Relaxed structures from a DFT study of these cases:
- N on O's site with added H near the interface of amorphous Al2O3 on β-Ga2O3(-201)
- N on O's site near the interface of amorphous Al2O3 on β-Ga2O3(-201)

They can include metastable forms and reference structures, such as a clean host or a free molecule. Learned potentials proposed many of the starting structures, and made any amorphous part.

A periodic cell (Al48Ga60HNO161, charge +1, net moment 1 μB), relaxed in r2SCAN:
271
Lattice="10.5862 0 0 0.3246 10.5813 0 0 0 25.3893" pbc="T T T"
Al 0.469 9.927 0.034
Ga 5.97 8.676 0.126
Ga 3.682 6.651 0.219
Ga 7.833 0.138 0.425
Ga 9.884 2.249 0.354
Ga 1.696 4.23 0.445
O 3.383 4.85 0.827
O 5.45 6.935 0.787
O 7.607 9.07 1.039
O 0.991 2.666 1.09
O 0.406 5.509 1.077
O 4.767 9.947 1.104
O 9.594 0.465 1.186
O 3.886 1.907 1.236
O 6.21 4.012 1.156
O 8.392 6.126 1.164
O 6.653 1.427 1.264
O 2.612 7.685 1.283
O 10.49 8.485 1.312
O 1.851 10.423 1.316
O 8.819 3.378 1.415
Ga 6.46 5.875 2.018
Ga 4.344 3.753 2.086
Ga 2.081 1.593 2.232
Ga 1.042 7.176 2.241
Ga 8.693 8.015 2.185
Ga 3.216 9.268 2.161
Ga 5.071 0.784 2.414
Ga 7.273 2.89 2.477
Ga 9.384 4.936 2.479
Ga 10.843 10.103 2.632
O 4.944 5.298 3.132
O 2.77 3.199 3.172
O 7.125 7.349 3.157
O 3.319 0.378 3.295
O 5.507 2.518 3.331
O 9.897 6.704 3.258
O 7.668 4.627 3.359
O 2.072 6.024 3.432
O 4.287 8.181 3.416
O 1.489 8.821 3.405
O 0.632 1.067 3.495
O 9.26 9.436 3.462
O 6.453 10.249 3.512
O 8.323 1.76 3.606
O 10.522 3.922 3.577
Ga 3.786 6.488 3.949
Ga 5.989 8.525 4.006
Ga 7.793 0.093 4.15
Ga 10.01 2.255 4.147
Ga 1.662 4.349 4.067
Ga 3.189 0.517 5.147
Ga 9.755 6.867 5.123
Ga 5.372 2.646 5.183
Ga 7.556 4.758 5.204
Ga 1.379 8.946 5.24
O 4.887 0.961 5.72
O 9.258 5.199 5.736
O 3.06 9.43 5.747
O 7.063 3.078 5.763
O 0.841 7.277 5.75
O 1.49 4.484 5.936
O 6.404 5.952 5.942
O 3.662 6.601 5.863
O 8.609 8.036 5.945
O 5.862 8.698 5.892
O 7.68 0.252 5.996
O 2.06 1.71 5.965
O 9.865 2.383 6
O 4.225 3.835 5.952
O 10.789 10.157 5.978
Ga 4.846 5.385 6.936
Ga 1.896 6.228 6.95
Ga 7.052 7.47 6.943
Ga 4.093 8.343 6.925
Ga 0.5 1.127 6.973
Ga 8.1 2.02 7.007
Ga 2.671 3.251 6.966
Ga 10.282 4.138 6.985
Ga 9.232 9.573 6.962
Ga 6.247 10.473 6.957
O 9.308 0.765 7.999
O 6.542 1.433 8.021
O 0.914 2.899 7.991
O 8.728 3.56 8.028
O 3.102 5.022 7.987
O 0.348 5.654 8.009
O 5.27 7.121 7.974
O 2.519 7.775 7.955
O 7.463 9.203 7.962
O 4.705 9.883 7.955
O 1.526 0.063 8.216
O 3.707 2.193 8.217
O 5.888 4.339 8.223
O 8.075 6.411 8.234
O 10.241 8.537 8.249
Ga 3.233 0.493 8.739
Ga 5.389 2.664 8.745
Ga 7.577 4.747 8.827
Ga 9.776 6.841 8.787
Ga 1.373 8.956 8.764
Ga 9.197 0.921 9.836
Ga 0.788 3.052 9.84
Ga 2.962 5.157 9.848
Ga 5.143 7.238 9.834
Ga 7.358 9.273 9.799
O 0.289 1.374 10.411
O 2.488 3.471 10.409
O 4.654 5.573 10.442
O 6.845 7.636 10.423
O 8.958 9.865 10.489
O 6.093 10.448 10.458
O 3.094 0.628 10.6
O 8.031 2.139 10.607
O 10.214 4.258 10.612
O 1.806 6.348 10.648
O 3.966 8.417 10.603
O 1.223 9.102 10.628
O 5.337 2.754 10.65
O 7.446 4.849 10.72
O 9.648 7.012 10.658
Ga 6.442 1.339 11.333
Ga 1.334 0.284 11.611
Ga 3.524 2.397 11.64
Ga 4.58 9.949 11.612
Ga 8.704 3.674 11.661
Ga 5.68 4.558 11.735
Ga 0.254 5.785 11.673
Ga 7.878 6.638 11.728
Ga 2.424 7.872 11.66
Ga 10.07 8.746 11.672
O 4.697 1.14 12.634
O 1.988 1.804 12.636
O 10.694 10.3 12.638
O 4.138 3.937 12.668
O 6.308 6.078 12.719
O 8.51 8.184 12.683
O 2.848 9.611 12.657
N 7.456 0.519 12.775
O 9.737 2.602 12.82
O 1.3 4.7 12.843
O 9.131 5.452 12.754
O 0.674 7.566 12.784
O 5.657 8.905 12.813
O 3.446 6.848 12.942
O 7.02 3.449 13.008
H 6.81 2.504 13.076
Ga 9.212 0.931 13.352
Ga 0.842 3.017 13.373
Ga 7.333 9.369 13.414
Ga 2.971 5.15 13.452
Ga 5.136 7.279 13.474
Al 4.647 1.222 14.435
Al 2.774 9.771 14.426
Al 9.178 5.579 14.568
Al 0.562 7.712 14.601
O 6.315 1.68 14.836
O 4.437 10.175 14.905
O 1.3 0.301 15.15
Al 7.05 3.341 15.069
O 8.737 3.966 15.083
O 0.216 6.047 15.111
O 9.094 1.051 15.188
O 0.813 2.955 15.207
O 2.155 8.289 15.167
O 3.576 2.337 15.348
O 5.713 4.532 15.337
O 2.911 5.079 15.262
O 8.007 6.706 15.319
O 5.315 7.399 15.319
O 7.262 9.493 15.267
O 9.967 8.812 15.421
Al 1.92 1.752 15.986
Al 6.423 6.136 15.98
Al 7.225 0.677 16.121
Al 4.08 3.933 16.127
Al 9.763 2.832 16.158
Al 5.53 9.084 16.161
Al 10.473 10.429 16.191
Al 1.397 5.222 16.445
Al 8.446 8.262 16.392
O 7.686 2.523 16.731
O 5.601 0.173 17.019
Al 2.316 8.38 16.978
O 0.049 1.455 17.147
O 10.548 4.223 17.188
O 1.506 6.837 17.349
O 6.739 8.099 17.334
O 3.932 9.099 17.255
O 8.675 10.367 17.274
O 2.677 4.222 17.43
O 6.925 5.307 17.45
O 1.021 9.543 17.449
O 2.588 1.098 17.554
O 5.089 3.515 17.722
O 9.312 7.214 17.702
Al 4.072 0.182 17.911
Al 6.937 3.456 18.112
Al 1.048 0.509 18.302
Al 8.26 5.936 18.388
Al 0.333 7.425 18.71
Al 3.8 4.126 18.755
Al 7.788 0.469 18.907
Al 10.258 4.094 18.913
O 8.498 4.211 18.934
O 6.686 1.9 19.123
Al 6.625 8.233 19.124
O 10.69 5.747 19.56
O 2.101 7.914 19.623
O 4.397 0.449 19.652
O 4.169 5.571 19.675
O 7.508 6.785 19.738
O 4.922 8.333 19.71
O 7.543 9.582 19.749
O 9.153 0.665 19.929
O 0.487 2.856 19.852
O 10.305 8.582 19.936
O 1.175 0.18 19.959
O 3.492 2.929 20.013
Al 3.601 7.182 20.136
Al 5.248 2.066 20.256
Al 1.95 3.052 20.838
Al 4.432 9.718 20.793
Al 10.54 1.26 20.934
O 5.837 3.719 20.934
Al 1.244 9.11 20.854
Al 9.076 9.572 20.917
Al 5.038 5.295 21.338
Al 0.33 5.809 21.316
Al 7.996 6.483 21.421
O 1.669 4.647 21.672
O 9.247 5.219 21.84
O 4.092 6.856 21.814
O 2.93 9.424 21.762
O 10.621 10.222 21.943
O 5.435 1.468 21.951
O 1.573 1.81 21.97
O 0.917 7.31 22.004
O 8.663 8.013 21.952
O 6.41 6.231 22.082
O 5.557 9.31 22.082
O 9.505 2.196 22.247
O 8.159 10.534 22.331
O 4.296 4.382 22.742
Al 6.173 0.059 22.752
Al 5.622 3.121 22.752
Al 5.488 7.638 22.835
Al 8.902 3.721 22.906
Al 9.269 0.637 23.236
Al 2.662 4.749 23.172
O 7.2 3.693 23.485
Al 3.109 9.404 23.559
Al 1.744 1.711 23.695
Al 0.99 7.36 23.739
Al 8.633 8.274 23.703
O 6.922 7.951 24.001
O 3.062 0.523 24.104
O 2.071 3.399 24.156
O 2.209 6.123 24.217
O 9.878 7.026 24.25
O 4.275 8.157 24.193
O 1.533 8.944 24.264
O 0.242 1.018 24.371
O 5.278 2.405 24.397
O 9.762 4.131 24.417
O 9.419 9.716 24.417
O 6.205 10.489 24.505
O 8.264 1.662 24.681
Al 4.496 0.964 25.146
Al 6.822 2.872 25.144
Al 9.59 5.643 25.305

A periodic cell (Al48Ga60HNO161, charge +2), relaxed in r2SCAN:
271
Lattice="10.5862 0 0 0.3246 10.5813 0 0 0 25.3893" pbc="T T T"
Al 0.473 9.911 0.034
Ga 5.973 8.666 0.127
Ga 3.681 6.645 0.219
Ga 7.833 0.128 0.427
Ga 9.883 2.24 0.357
Ga 1.692 4.224 0.442
O 3.378 4.845 0.83
O 5.447 6.931 0.793
O 7.603 9.064 1.047
O 0.986 2.662 1.094
O 0.402 5.502 1.081
O 4.767 9.943 1.104
O 9.592 0.457 1.189
O 3.884 1.902 1.234
O 6.205 4.004 1.154
O 8.389 6.119 1.163
O 6.652 1.42 1.262
O 2.611 7.679 1.286
O 10.487 8.478 1.315
O 1.85 10.417 1.317
O 8.815 3.37 1.416
Ga 6.458 5.868 2.016
Ga 4.341 3.748 2.08
Ga 2.079 1.589 2.228
Ga 1.037 7.172 2.237
Ga 8.691 8.008 2.186
Ga 3.214 9.266 2.156
Ga 5.069 0.782 2.411
Ga 7.269 2.884 2.474
Ga 9.379 4.932 2.475
Ga 10.839 10.1 2.63
O 4.94 5.295 3.134
O 2.767 3.194 3.175
O 7.122 7.344 3.165
O 3.315 0.379 3.294
O 5.503 2.516 3.33
O 9.887 6.701 3.26
O 7.661 4.624 3.357
O 2.06 6.026 3.434
O 4.279 8.188 3.42
O 1.483 8.821 3.408
O 0.629 1.061 3.503
O 9.259 9.43 3.472
O 6.447 10.254 3.519
O 8.313 1.761 3.616
O 10.508 3.922 3.585
Ga 3.777 6.49 3.93
Ga 5.984 8.528 3.996
Ga 10.004 2.251 4.145
Ga 1.652 4.347 4.055
Ga 7.791 0.09 4.151
Ga 3.173 0.534 5.138
Ga 9.732 6.882 5.117
Ga 5.361 2.652 5.175
Ga 7.542 4.766 5.194
Ga 1.355 8.966 5.235
O 4.866 0.976 5.736
O 7.044 3.093 5.78
O 9.235 5.217 5.751
O 0.812 7.301 5.759
O 3.033 9.456 5.761
O 4.212 3.843 5.944
O 1.465 4.495 5.926
O 6.395 5.961 5.941
O 3.644 6.618 5.85
O 5.848 8.719 5.887
O 7.667 0.261 6.001
O 2.043 1.719 5.971
O 9.845 2.39 6.003
O 8.595 8.051 5.959
O 10.769 10.17 5.998
Ga 2.654 3.265 6.95
Ga 4.83 5.395 6.913
Ga 1.877 6.244 6.92
Ga 7.035 7.486 6.935
Ga 4.076 8.36 6.9
Ga 6.235 10.479 6.95
Ga 0.481 1.142 6.978
Ga 8.09 2.024 7
Ga 10.268 4.148 6.974
Ga 9.213 9.587 6.979
O 5.257 7.145 7.938
O 9.281 0.783 8.025
O 6.539 1.435 8.035
O 0.891 2.913 7.986
O 3.071 5.037 7.951
O 0.339 5.659 8.025
O 2.51 7.781 7.966
O 7.441 9.224 7.981
O 4.703 9.888 7.981
O 8.72 3.556 8.053
O 1.501 0.081 8.229
O 3.687 2.218 8.22
O 5.859 4.358 8.234
O 8.052 6.433 8.244
O 10.221 8.551 8.27
Ga 3.212 0.512 8.716
Ga 5.381 2.664 8.722
Ga 7.561 4.762 8.797
Ga 9.758 6.852 8.785
Ga 1.357 8.969 8.76
Ga 0.734 3.082 9.823
Ga 2.855 5.22 9.781
Ga 5.102 7.334 9.768
Ga 7.329 9.337 9.817
Ga 9.148 0.948 9.862
O 4.547 5.683 10.348
O 0.245 1.414 10.425
O 2.432 3.532 10.387
O 6.793 7.686 10.422
O 8.932 9.892 10.516
O 3.081 0.669 10.582
O 5.315 2.81 10.638
O 10.174 4.279 10.642
O 1.745 6.404 10.643
O 3.931 8.479 10.583
O 1.188 9.142 10.636
O 6.149 10.531 10.591
O 7.4 4.86 10.703
O 9.599 7.029 10.67
O 8.011 2.108 10.785
Ga 6.388 1.458 11.54
Ga 5.548 4.627 11.488
Ga 1.296 0.311 11.599
Ga 3.475 2.439 11.584
Ga 4.566 9.984 11.584
Ga 8.679 3.698 11.705
Ga 0.221 5.816 11.686
Ga 7.857 6.677 11.692
Ga 2.398 7.911 11.651
Ga 10.043 8.78 11.672
O 4.644 1.184 12.614
O 1.98 1.822 12.605
O 4.125 3.99 12.586
O 2.821 9.639 12.643
O 10.614 10.355 12.639
O 6.271 6.038 12.671
O 8.464 8.239 12.669
O 1.293 4.739 12.846
O 9.113 5.485 12.787
O 0.644 7.606 12.796
O 5.649 8.916 12.805
O 9.73 2.646 12.887
O 3.435 6.883 12.921
O 7.104 3.58 13.111
N 7.233 0.744 13.21
H 6.869 4.543 13.189
Ga 0.864 3.042 13.338
Ga 9.181 0.982 13.413
Ga 2.978 5.177 13.43
Ga 7.307 9.388 13.448
Ga 5.131 7.283 13.456
Al 4.661 1.127 14.378
Al 2.78 9.736 14.413
O 6.555 1.347 14.451
Al 9.234 5.54 14.604
Al 0.567 7.718 14.617
O 4.459 10.106 14.865
Al 7.142 3.282 14.975
O 1.368 0.306 15.142
O 0.262 6.042 15.116
O 0.979 2.95 15.176
O 8.826 3.92 15.192
O 2.983 5.077 15.239
O 2.165 8.274 15.178
O 9.176 1.098 15.25
O 3.735 2.299 15.332
O 5.774 4.468 15.276
O 8.027 6.648 15.311
O 5.346 7.354 15.301
O 7.305 9.42 15.305
O 9.978 8.807 15.459
Al 2.059 1.722 15.948
Al 6.439 6.069 15.946
Al 10.009 2.838 16.116
Al 4.143 3.928 16.119
Al 7.244 0.594 16.164
Al 5.548 9.022 16.174
Al 10.478 10.43 16.254
Al 1.475 5.237 16.446
Al 8.461 8.182 16.389
O 7.297 2.414 16.555
O 5.589 0.171 16.922
Al 2.329 8.384 16.999
O 0.093 1.476 17.174
O 10.663 4.213 17.174
O 3.961 9.083 17.249
O 8.712 10.401 17.317
O 2.722 4.221 17.398
O 6.904 5.28 17.436
O 1.527 6.838 17.354
O 6.758 8.086 17.35
O 1.064 9.577 17.45
O 2.65 1.105 17.541
O 5.075 3.516 17.718
O 9.323 7.152 17.692
Al 4.112 0.163 17.905
Al 6.89 3.404 18.03
Al 1.107 0.539 18.313
Al 8.261 5.872 18.373
Al 0.343 7.376 18.728
Al 3.799 4.116 18.76
O 8.529 4.113 18.788
Al 10.294 4.051 18.885
Al 7.813 0.454 18.955
O 6.698 1.875 19.092
Al 6.649 8.189 19.145
O 4.436 0.42 19.638
O 10.685 5.703 19.558
O 2.114 7.892 19.615
O 4.168 5.553 19.683
O 7.534 6.726 19.734
O 4.94 8.304 19.712
O 0.518 2.824 19.841
O 7.563 9.55 19.756
O 10.318 8.558 19.925
O 1.203 0.163 19.96
O 9.174 0.645 19.961
O 3.503 2.901 20.001
Al 3.609 7.165 20.15
Al 5.267 2.053 20.253
Al 1.97 3.027 20.846
Al 1.261 9.088 20.849
Al 4.455 9.696 20.793
O 5.849 3.698 20.927
Al 9.098 9.54 20.933
Al 10.566 1.234 20.953
Al 5.047 5.274 21.341
Al 0.336 5.771 21.32
Al 8.008 6.452 21.429
O 1.681 4.621 21.671
O 9.252 5.181 21.832
O 4.101 6.833 21.824
O 2.949 9.399 21.754
O 5.454 1.444 21.942
O 10.644 10.188 21.947
O 1.585 1.787 21.976
O 0.924 7.279 21.994
O 8.675 7.984 21.952
O 6.419 6.213 22.081
O 5.577 9.288 22.081
O 9.522 2.172 22.253
O 8.175 10.505 22.336
O 4.302 4.354 22.734
Al 6.187 0.038 22.756
Al 5.631 3.098 22.751
Al 5.497 7.618 22.842
Al 8.909 3.693 22.915
Al 9.279 0.616 23.245
Al 2.672 4.731 23.175
O 7.205 3.675 23.483
Al 3.115 9.387 23.557
Al 1.75 1.694 23.704
Al 0.995 7.341 23.731
Al 8.639 8.257 23.706
O 6.93 7.931 24.005
O 3.068 0.505 24.102
O 2.076 3.384 24.159
O 2.213 6.106 24.215
O 9.883 7.008 24.245
O 4.282 8.144 24.194
O 1.538 8.925 24.26
O 0.248 1 24.375
O 5.282 2.385 24.393
O 9.767 4.116 24.422
O 9.425 9.699 24.422
O 6.212 10.472 24.507
O 8.268 1.648 24.68
Al 4.498 0.948 25.147
Al 6.822 2.859 25.146
Al 9.589 5.631 25.304

A periodic cell (Al48Ga60HNO161, charge +2), relaxed in r2SCAN:
271
Lattice="10.5862 0 0 0.3246 10.5813 0 0 0 25.3893" pbc="T T T"
Al 0.502 9.943 0.023
Ga 6.002 8.698 0.149
Ga 3.715 6.665 0.244
Ga 9.916 2.271 0.338
Ga 7.865 0.164 0.419
Ga 1.728 4.258 0.388
O 3.413 4.865 0.805
O 5.481 6.956 0.789
O 1.026 2.692 1.037
O 7.644 9.095 1.03
O 0.45 5.534 1.058
O 8.419 6.14 1.147
O 4.793 9.974 1.095
O 9.626 0.492 1.16
O 6.685 1.456 1.248
O 3.906 1.93 1.226
O 6.209 4.044 1.172
O 8.781 3.402 1.345
O 2.626 7.712 1.266
O 10.507 8.513 1.299
O 1.873 10.448 1.296
Ga 6.463 5.892 2.037
Ga 4.351 3.778 2.087
Ga 2.092 1.625 2.211
Ga 1.052 7.203 2.231
Ga 8.71 8.04 2.189
Ga 3.223 9.297 2.162
Ga 5.07 0.812 2.424
Ga 7.27 2.914 2.494
Ga 9.37 4.968 2.473
Ga 10.854 10.132 2.618
O 4.937 5.33 3.137
O 2.766 3.229 3.154
O 9.893 6.737 3.246
O 7.131 7.379 3.153
O 3.316 0.407 3.283
O 5.504 2.541 3.326
O 7.663 4.657 3.347
O 2.07 6.055 3.415
O 4.291 8.209 3.402
O 1.495 8.855 3.394
O 0.637 1.102 3.469
O 10.514 3.939 3.53
O 9.27 9.471 3.45
O 6.462 10.274 3.496
O 8.334 1.783 3.584
Ga 1.649 4.381 4.045
Ga 3.777 6.523 3.95
Ga 5.988 8.556 4.006
Ga 7.796 0.122 4.148
Ga 10.014 2.281 4.143
Ga 3.146 0.568 5.135
Ga 9.708 6.93 5.112
Ga 5.332 2.692 5.18
Ga 7.516 4.814 5.195
Ga 1.337 9.002 5.231
O 4.845 1.006 5.706
O 7.028 3.128 5.736
O 9.222 5.253 5.709
O 0.795 7.334 5.734
O 3.017 9.485 5.745
O 2.008 1.762 5.941
O 4.172 3.89 5.913
O 1.441 4.534 5.908
O 6.357 6.011 5.916
O 3.617 6.656 5.851
O 8.556 8.104 5.925
O 5.816 8.757 5.884
O 7.638 0.307 5.983
O 9.824 2.434 5.982
O 10.74 10.213 5.962
Ga 2.622 3.303 6.941
Ga 4.798 5.432 6.912
Ga 1.844 6.281 6.925
Ga 6.998 7.538 6.932
Ga 4.045 8.4 6.92
Ga 0.448 1.184 6.963
Ga 8.05 2.072 6.992
Ga 10.236 4.19 6.963
Ga 9.177 9.636 6.965
Ga 6.201 10.529 6.952
O 5.216 7.172 7.948
O 9.252 0.824 7.99
O 6.491 1.492 8.004
O 0.858 2.952 7.97
O 8.675 3.614 8.008
O 3.041 5.072 7.952
O 0.296 5.706 7.997
O 2.468 7.825 7.951
O 7.4 9.277 7.971
O 4.664 9.938 7.974
O 1.468 0.119 8.2
O 3.651 2.25 8.19
O 5.823 4.379 8.191
O 8.019 6.477 8.191
O 10.19 8.585 8.226
Ga 3.17 0.558 8.72
Ga 1.314 9.013 8.74
Ga 5.334 2.703 8.752
Ga 7.512 4.814 8.771
Ga 9.712 6.896 8.764
Ga 9.101 0.97 9.83
Ga 0.691 3.112 9.813
Ga 2.866 5.226 9.797
Ga 5.073 7.316 9.799
Ga 7.253 9.405 9.817
O 0.196 1.442 10.4
O 2.38 3.555 10.393
O 4.545 5.664 10.409
O 6.754 7.74 10.407
O 8.9 9.905 10.456
O 5.789 0.033 10.617
O 3.012 0.699 10.58
O 5.194 2.844 10.626
O 10.105 4.298 10.597
O 7.373 4.952 10.639
O 1.719 6.399 10.641
O 9.554 7.055 10.64
O 3.9 8.503 10.57
O 1.137 9.17 10.609
O 7.957 2.125 10.698
Ga 1.231 0.351 11.592
Ga 6.344 1.584 11.613
Ga 3.409 2.475 11.607
Ga 8.581 3.731 11.63
Ga 5.567 4.62 11.649
Ga 10.714 5.833 11.633
Ga 2.347 7.949 11.599
Ga 9.975 8.813 11.635
Ga 4.531 10.037 11.565
Ga 7.777 6.691 11.687
O 4.553 1.229 12.626
O 1.87 1.871 12.61
O 6.808 3.396 12.617
O 8.41 8.266 12.631
O 2.756 9.675 12.62
O 10.535 10.4 12.607
O 4.02 4.027 12.672
O 6.208 6.117 12.682
O 0.58 7.612 12.735
O 1.132 4.745 12.817
O 8.985 5.468 12.77
O 5.561 8.971 12.819
O 9.566 2.709 12.917
O 3.345 6.936 12.915
N 7.143 0.718 13.245
Ga 2.803 5.245 13.31
Ga 9.055 1.012 13.365
Ga 0.717 3.053 13.365
Ga 5.058 7.32 13.429
Ga 7.245 9.386 13.435
H 6.826 3.466 13.581
Al 4.624 1.185 14.384
Al 2.735 9.749 14.377
O 6.478 1.291 14.501
Al 0.485 7.706 14.523
Al 8.99 5.537 14.595
O 4.381 10.175 14.899
O 10.649 6.062 15.078
O 2.106 8.258 15.105
O 1.293 0.271 15.155
O 9.123 1.008 15.217
O 0.736 2.924 15.208
O 2.661 5.099 15.151
O 7.97 6.844 15.245
O 3.596 2.341 15.288
O 5.23 7.459 15.275
O 7.243 9.436 15.303
O 8.521 4.004 15.375
O 9.986 8.832 15.365
O 5.612 4.613 15.663
Al 3.916 4.052 15.831
Al 1.888 1.742 15.982
Al 7.33 0.617 16.101
Al 6.441 6.419 16.093
Al 5.505 9.113 16.104
Al 10.569 10.39 16.124
Al 9.641 2.708 16.15
Al 1.206 5.302 16.304
Al 8.501 8.322 16.376
Al 6.99 3.822 16.615
Al 2.341 8.322 16.892
O 5.583 0.215 16.972
O 7.804 2.236 16.951
O 0.078 1.394 17.146
O 10.611 4.217 17.212
O 3.936 9.054 17.225
O 8.692 10.171 17.245
O 7.301 5.439 17.304
O 1.539 6.787 17.311
O 6.657 7.996 17.31
O 3.136 4.13 17.398
O 2.589 1.066 17.534
O 1.051 9.456 17.457
O 9.394 7.284 17.691
Al 4.042 0.116 17.864
O 5.829 3.583 18.176
Al 1.051 0.444 18.312
Al 8.515 5.926 18.438
Al 4.222 4.057 18.72
Al 0.411 7.488 18.675
Al 7.892 0.335 18.867
Al 10.399 4.043 18.927
O 8.624 4.149 19.109
Al 6.675 8.123 19.118
Al 7.085 3.322 19.436
O 6.752 1.588 19.52
O 10.66 5.758 19.522
O 4.337 0.263 19.634
O 2.155 7.817 19.64
O 4.342 5.496 19.709
O 7.594 6.689 19.744
O 4.974 8.2 19.711
O 7.644 9.453 19.713
O 9.283 0.634 19.841
O 0.659 2.804 19.799
O 1.274 0.106 19.963
O 3.711 2.862 19.984
O 10.372 8.558 19.959
Al 3.645 7.057 20.137
Al 5.132 1.725 20.296
Al 2.115 3.031 20.789
Al 4.43 9.538 20.795
Al 0.065 1.22 20.922
O 6.187 3.772 20.919
Al 1.3 9.048 20.891
Al 9.139 9.543 20.93
Al 5.189 5.304 21.349
Al 0.404 5.806 21.283
Al 8.089 6.49 21.45
O 1.791 4.656 21.574
O 9.333 5.216 21.848
O 4.154 6.797 21.836
O 2.962 9.353 21.797
O 1.683 1.808 21.934
O 10.67 10.221 21.934
O 5.415 1.463 22.008
O 0.968 7.3 22.003
O 8.725 8.023 21.981
O 6.501 6.255 22.117
O 5.617 9.283 22.056
O 9.573 2.206 22.192
O 8.197 10.571 22.275
O 4.388 4.285 22.607
Al 6.219 0.03 22.754
Al 5.726 3.085 22.803
Al 8.988 3.716 22.921
Al 5.546 7.638 22.873
Al 2.769 4.762 23.107
Al 9.309 0.649 23.219
O 7.282 3.709 23.502
Al 3.144 9.408 23.595
Al 1.805 1.726 23.677
Al 1.041 7.347 23.744
Al 8.685 8.264 23.741
O 6.968 7.969 24.019
O 3.115 0.534 24.098
O 2.152 3.424 24.097
O 2.283 6.115 24.172
O 9.927 7.016 24.247
O 4.322 8.169 24.194
O 0.292 1.031 24.331
O 1.563 8.94 24.264
O 5.358 2.426 24.427
O 9.852 4.129 24.416
O 9.456 9.731 24.394
O 6.247 10.496 24.496
O 8.313 1.665 24.644
Al 4.546 0.98 25.156
Al 6.901 2.899 25.204
Al 9.63 5.641 25.31
